CrMnFeGa (space group I-4m2) by r2SCAN => spectral position of the reflectivity minimum 440 nm, dip reflectance 47 %
C9H8Br2O (space group P21/c) by r²SCAN+rVV10 => energy above the convex hull 174 meV atom⁻¹, cohesive energy Ec 4.82 eV atom⁻¹, crystal density 2.18 g/cm^3
SbPS (space group P1) by r²SCAN+rVV10 => bulk elastic modulus 20 GPa
Y4CTe3 (space group Cmmm) by r²SCAN+rVV10 => bulk elastic modulus 74 GPa